[rev-vdW-DF2] CH3(ads) on Ru(0001) at a preadsorbed hfac coverage of 1.3 nm⁻², 1.59 nm² cell, hfac: hexafluoroacetylacetonate (remark: this method missed its lab check on clean surfaces): adsorption energy, with more negative values meaning stronger binding = -2.55 eV
[r2SCAN+rVV10] aniline adsorbed on α-cristobalite SiO2(101) with 4.9 Si-H per nm², 0.61 intact molecules per nm² (remark: not checked against measurements): Ead (negative values indicate attraction to the surface) = -0.45 eV
[optB88-vdW//rev-vdW-DF2] Al(CH3)3 adsorbate on the Al termination of RuAl(100) with an existing CO adlayer (11.2 CO nm⁻²), 1.07 nm² surface supercell (remark: the same calculation in rev-vdW-DF2 missed its lab check on clean surfaces; it may split as it lands): adsorption energy, with more negative values meaning stronger binding = -0.46 eV
[rev-vdW-DF2//r2SCAN+rVV10] GaCl3 at the mono-H-terminated Si(111) surface, one H per topmost Si, 0.87 intact molecules per nm² (remark: not checked against measurements; counts from the monomer, though the vapour can be largely dimers): Ead (negative values indicate attraction to the surface) = -0.53 eV